crystal  space group  case  theory  remark  result
Ti<sub>2</sub>TaGe  P4/mmm  -  r2SCAN+SOC  -  D(E) averaged from about 0.2 eV below to about 0.2 eV above E<sub>F</sub> 0.734 states/eV per atom; mean magnitude of the group velocity on the Fermi surface 3.038 10⁵ m/s
Ti2TaMn3  P4/mmm  -  PBEsol  -  D(E) averaged from about 0.2 eV below to about 0.2 eV above E<sub>F</sub> 0.869 states/eV per atom
Y<sub>3</sub>Ag<sub>2</sub>Si<sub>4</sub> (010)  C2/m  t<sub>film</sub> = 8.4 Å  LDA  -  D(E) averaged from about 0.2 eV below to about 0.2 eV above E<sub>F</sub> 0.386 states/eV per atom
Pt5PdCu4  P4/mmm  -  r2SCAN  doubtful  D(E) averaged from about 0.2 eV below to about 0.2 eV above E<sub>F</sub> 1.007 states/eV per atom
Mg<sub>2</sub>YPd<sub>4</sub>Al  R-3m  -  vdW-DF2  -  D(E) averaged from about 0.2 eV below to about 0.2 eV above E<sub>F</sub> 0.420 states/eV per atom
FeCo2  C2/m  (001) surface, 7.9 Å film  HSE06  -  D(E) averaged from about 0.2 eV below to about 0.2 eV above E<sub>F</sub> 0.372 states/eV per atom; spin polarisation near the Fermi level -41.54 %; maximum site-projected spin moment 3.201 Bohr magnetons
ZrPdAg (110)  I4mm  t<sub>film</sub> = 4.9 Å  r2SCAN+SOC  -  D(E) averaged from about 0.2 eV below to about 0.2 eV above E<sub>F</sub> 0.773 states/eV per atom
Li<sub>3</sub>OsO<sub>4</sub> (010)  C2/m  t<sub>film</sub> = 7.2 Å  r2SCAN+D3(BJ)  not the ground state  D(E) averaged from about 0.2 eV below to about 0.2 eV above E<sub>F</sub> 0.171 states/eV per atom; spin polarisation near the Fermi level -13.83 %; maximum site-projected spin moment 1.330 Bohr magnetons